tetragonal CePt<sub>4</sub> (No. 139); PBEsol; bulk modulus K: 192 GPa
tetragonal TaTiCo<sub>2</sub> (No. 123), superlattice with 1/1 periodicity; MACE-MPA-0 (machine-learned potential); bulk modulus K: 191 GPa
orthorhombic Ta<sub>2</sub>Mo<sub>3</sub>W<sub>3</sub> (No. 47), superlattice with 1/1 periodicity; PBEsol; bulk modulus K: 279 GPa
tetragonal BaPtInGe<sub>2</sub> (No. 107); PET-MAD-S 1.6 (machine-learned potential); bulk modulus K: 77 GPa
monoclinic BaSrPb<sub>4</sub> (No. 10), superlattice with 1/1 periodicity; PET-OMAD-S (machine-learned potential) (remark: doubtful: it relaxed to a cell whose proportions differ from the given one's by over 8%); bulk modulus K: 30 GPa
orthorhombic Cu<sub>3</sub>FeSe<sub>2</sub>S<sub>2</sub> (No. 35), superlattice with 1/1 periodicity; r2SCAN; bulk modulus K: 39 GPa
tetragonal Cr<sub>4</sub>BC (No. 125), superlattice with 1/1 periodicity; SevenNet-0 (machine-learned potential); bulk modulus K: 314 GPa
rhombohedral Sr<sub>3</sub>Pb<sub>3</sub>Sn<sub>2</sub>O<sub>2</sub> (No. 166), superlattice with 1/1 periodicity; HISS; bulk modulus K: 53 GPa
SrO (P63/mmc); rigid-ion Morse (force field); bulk modulus K: 73 GPa; vs experiment: SrO (halite, Fm-3m): bulk modulus 91 GPa (298 K, isothermal)
tetragonal CoRuNiAl (No. 123), superlattice with 2/2 periodicity; SevenNet-0 (machine-learned potential); bulk modulus K: 195 GPa
MgO (Fm-3m); PBEsol0; bulk modulus K: 179 GPa; vs experiment: bulk modulus 162.2 GPa (periclase, adiabatic, ultrasonic)
tetragonal Sr<sub>2</sub>Pt<sub>4</sub>SnGeSi<sub>2</sub> (No. 115), superlattice with 1/1 periodicity; PET-MAD-S 1.6 (machine-learned potential); bulk modulus K: 112 GPa
FeCoPd3 (R3m); SevenNet-l3i5 (machine-learned potential); bulk modulus K: 163 GPa
monoclinic LaAlTeSe (No. 6), superlattice with 3/3 periodicity; PBEsol; bulk modulus K: 58 GPa
Sc2Ir4SnGe (P4/mmm), 1 + 1 superlattice; PBEsol; bulk modulus K: 211 GPa
tetragonal Co<sub>2</sub>AgSn (No. 123); PBEsol; bulk modulus K: 167 GPa